Task: estimate the DFT (PBE) result for Si substituting for Ga in Li2GaAlO4 [C2/m] (1 in 4) (remark: doubtful: it includes the strain energy of another functional's geometry).
Answer: substitutional energy 0.78 eV

Q: What does PET-OMat-S (machine-learned potential) give for a gold-for-nickel substitution (AuNi) in CaF2-type NiSi2 (substituted fraction x = 1/8)?
A: The substitutional energy is 2.34 eV.

Task: estimate the PET-MAD-S 1.6 (machine-learned potential) result for a strontium-for-lanthanum substitution (SrLa) in LaAlTe3 [No. 119] (substituted fraction x = 1/5).
Answer: substitutional energy 0.41 eV

Task: estimate the PET-OMat-S (machine-learned potential) result for a copper-for-magnesium substitution (CuMg) in MgCdSn2O6 [No. 146] (substituted fraction x = 1/4).
Answer: substitutional energy 5.25 eV